Simulation summary

- NaLi3Cl4 in Pm-3m: r2SCAN (remark: doubtful: the cell and its end members may not have kept one structure) ΔE_mix vs. Fm-3m NaCl and Fm-3m LiCl 30.62 meV atom⁻¹